Simulation summary

Co2CsP2 in I4/mmm / DFT-PBEsol / DOS near E_F (about ±0.2 eV): 0.436 states/eV per atom / Hill-averaged shear modulus G_H: 45.82 GPa / E_Hill: 110.3 GPa / C11: 143.5 GPa / C12: 42.43 GPa / C13: 29.54 GPa
Sr4Mg3Zn2 in C2/m, (110) surface, 17.0 Å film / r²SCAN+rVV10 / DOS near E_F (about ±0.2 eV): 0.809 states/eV per atom
Ti5V7 in P-3m1, (10-10) surface, 8.6 Å film / DFT-HSE06 / DOS near E_F (about ±0.2 eV): 0.871 states/eV per atom
Sr3Cu2Ga7 in C2/m, (100) surface, 13.7 Å film / DFT-HSE06 (remark: doubtful) / DOS near E_F (about ±0.2 eV): 0.309 states/eV per atom
Al5CoCuPt (110) in P4mm, 6.0 Å thin film / r²SCAN+rVV10 (remark: doubtful: the run may have ended in a false, metastable or unconverged electronic or spin state) / DOS near E_F (about ±0.2 eV): 0.435 states/eV per atom / electron spin polarization in an energy window around E_F: -4.93 % / largest atomic spin magnetic moment: 1.212 μ_B
MgScNi in Cmcm, (001) surface, 9.4 Å film / DFT-PBEsol / DOS near E_F (about ±0.2 eV): 0.861 states/eV per atom
Ag2AlBaSe4 (100) in I222, 10.4 Å thin film / DFT-r2SCAN (remark: doubtful: a label or description may not fit the structure that was computed) / DOS near E_F (about ±0.2 eV): 0.419 states/eV per atom
O6Ti2U in C2/m / PBEsol+SOC (remark: doubtful) / DOS near E_F (about ±0.2 eV): 0.775 states/eV per atom
Al2Pd, slab model of the (110) surface, thickness: approx. 15 Å / DFT-PBEsol / DOS near E_F (about ±0.2 eV): 0.406 states/eV per atom
Mo3Nb4W2 (11-20) in P-3m1, 4.5 Å thin film / HISS / DOS near E_F (about ±0.2 eV): 1.051 states/eV per atom
Ta5Mo in Cmmm / DFT-HSE06 / DOS near E_F (about ±0.2 eV): 0.874 states/eV per atom
NiAs-type NbS (11-20), 8.1 Å thin film / DFT-r2SCAN / DOS near E_F (about ±0.2 eV): 0.770 states/eV per atom
Ti3C2O in C2/m, (010) surface, 13.6 Å film / r²SCAN+D3(BJ)-ATM / DOS near E_F (about ±0.2 eV): 0.394 states/eV per atom
Cu3Si2 in R-3m, (0001) surface, 9.8 Å film / DFT-HSE06 / DOS near E_F (about ±0.2 eV): 0.334 states/eV per atom
AsFe3 in P63/mmc / DFT-r2SCAN / DOS near E_F (about ±0.2 eV): 0.484 states/eV per atom / electron spin polarization in an energy window around E_F: -32.72 % / largest atomic spin magnetic moment: 2.763 μ_B
HfSbTe4 in C2/m, two-dimensional crystal, 1 layer thick / HSE03 / DOS near E_F (about ±0.2 eV): 0.345 states/eV per atom
TaRh2 in I41/amd, (101) surface, 7.6 Å film / DFT-HSE06 / DOS near E_F (about ±0.2 eV): 0.498 states/eV per atom
MoS3SeV in Pm, two-dimensional crystal, 2 ML / r²SCAN+D3(BJ)-ATM / DOS near E_F (about ±0.2 eV): 0.527 states/eV per atom
CaRh4Sn2Y in P-6m2 / DFT-HSE06 / DOS near E_F (about ±0.2 eV): 0.478 states/eV per atom
C2GaGeTa4 in P-6m2 / DFT-HSE06 / DOS near E_F (about ±0.2 eV): 0.292 states/eV per atom
Co3RhRu3 (11-20) in R3m, 5.2 Å thin film / DFT-PBEsol / DOS near E_F (about ±0.2 eV): 1.544 states/eV per atom / electron spin polarization in an energy window around E_F: -3.93 % / largest atomic spin magnetic moment: 1.766 μ_B
AgNiSr3 in C2/m / DFT-PBEsol / DOS near E_F (about ±0.2 eV): 0.855 states/eV per atom / Hill-averaged shear modulus G_H: 10.59 GPa / E_Hill: 26.16 GPa / Voigt-Reuss-Hill Poisson ratio ν_VRH: 0.236 / polycrystalline longitudinal elastic wave velocity v_l: 2.673 km s⁻¹ / aggregate shear-wave velocity V_S: 1.572 km s⁻¹
In2Ti3, slab model of the (10-11) surface, ≈8-Å-thick layer, film plane {411} in the underlying cubic frame, outermost In exchanged for Tl / DFT-HSE06 / DOS near E_F (about ±0.2 eV): 0.429 states/eV per atom / electron spin polarization in an energy window around E_F: -15.94 % / largest atomic spin magnetic moment: 1.296 μ_B
Mo3TaTi (100) in Fmm2, 9.5 Å thin film / r²SCAN+SOC / DOS near E_F (about ±0.2 eV): 1.074 states/eV per atom